Calculated properties

When the reaction SiH2Cl2(g) + H* → SiH2Cl* + HCl(g) (exchange with a surface group; the molecule's Si atom gives one of its own H atoms to the leaving group, and takes the surface's) at a surface Si atom on H-covered 4H-SiC(11-20) (1.07 nm² cell) is calculated with r2SCAN+rVV10 (remark: not checked against measurements; a lower path may exist), the forward barrier from the adsorbed state is 2.70 eV, the ΔE‡ relative to separated reactants is 2.39 eV, the backward activation energy from the adsorbed product complex is 1.72 eV and the overall barrier for reaction and desorption, taken as the largest uphill energy difference from any earlier to any later state is 2.70 eV.
When an O atom (bonded to 3 Ga; 3.19 Å from the defect) at interstitial H (charge +1; as a hydroxyl; nearest metals Ga at 2.3 Å, Ga at 2.4 Å, Ga at 2.6 Å, Zn at 2.6 Å and Ga at 3.1 Å) in amorphous ternary oxide containing gallium and zinc in a mole ratio of 5 to 1 is calculated with r2SCAN (remark: such values missed their lab check; a learned potential made the glass), the ¹⁷O C_Q is 6.70 MHz and the asymmetry ηQ of the quadrupole coupling tensor is 0.42.
We ran PBEsol ΔSCF on r2SCAN+rVV10 geometries on a surface O atom (bonded to H and 2 Zn; 0.1 Å above the adsorbate-free surface's top heavy atom; one of 2 alike) beside the adsorbed product of the step O-H* + Sn(tBu)(NMe2)3 → O-Sn(tBu)(NMe2)2* + HNMe2 on hydroxylated w-ZnO(0001) with a bridging OH coverage of 5.6 nm⁻² (coverage 0.92 per nm²) (remark: its lab check passed, but had no case like this; the slab has an unscreened polarization field; the slab's own field lowers the top's lines by roughly 0.2 eV against the substrate's; the product may have lower forms) and found that its O 1s BE (vs. E_vac of the adsorbate-free surface, one-point calibration to experiment) is 534.15 eV and its O 1s CLS relative to the substrate component is 0.62 eV.
We ran r2SCAN with half a core hole on an O atom (neighbours Ga at 1.90 Å (which has 5 O), Ga at 1.98 Å (6 O), In at 2.25 Å (6 O), In at 2.29 Å (6 O)) in amorphous In-Ga oxide (In:Ga = 2:1) (defect-free, quenched sample 2, 1 eV broadening, energy scale calibrated to ZnO's measured peak) (remark: such values missed their lab check; a learned potential made the glass) and found that its rising-edge energy at 0.25 Mb in the O K-edge absorption spectrum is 532.38 eV, its O K-edge XAS intensity-weighted average energy (IWAE, 528–548 eV) is 539.05 eV, its photon energy of the 1st of 2 absorption maxima at the oxygen K edge is 535.1 eV and its O K-edge NEXAFS peak energy (2nd peak out of 2) is 540.5 eV.
We ran r2SCAN on r2SCAN+rVV10 geometries on a C atom (in C6H18N3Ti; bonded to 3 H and N; C-N 1.46 Å) of the adsorbed product of the step Ti(NMe2)4 → Ti(NMe2)3* + NMe2* on pristine AlN (10-10) facet (coverage 1.08 per nm²) (remark: the product may have lower forms) and found that its initial-state Bader charge of C (no core hole) is 0.33 e, its final-state Bader charge of C, including the core-hole charge is -0.79 e and its ΔN_Bader of the adsorbate (core-hole state minus ground state, overestimates charge transfer) is 0.19.
We ran r2SCAN on monoclinic ZrO2, space group P21/c, with Sn substituted on 6.25% of the cation sublattice (clamped to the polar phase's (111) plane at +2% biaxial strain, in its own lowest orientation, one quasi-random Zr30Sn2O64 cell) (remark: not checked against measurements) and found that its ΔE vs. polar Pca21 film is -7.8 meV per formula unit.
We ran r2SCAN+rVV10 on SiHMe3 adsorbed on bare GaN(10-10) (coverage 1.01 per nm², intact) (remark: at best metastable, as a reacted form is lower in r2SCAN+rVV10) and found that its net Bader charge of the adsorbate is 0.08 e and its vacuum level shift ΔE_vac due to adsorption is -1.02 eV.
When Pt interstitial in a-NbN (relaxed from the largest voids, mean over sites) is calculated with r2SCAN (remark: this method missed its lab check; a learned potential made the glass; other atoms move most in some hops; the glass settled further at some sites; some hops don't start from their lowest state; single hops understate the barrier to diffusion), the lowest single-hop migration barrier is 1.71 eV and the solution energy at the saddle point of the lowest-barrier hop, relative to bulk Pt is 2.35 eV.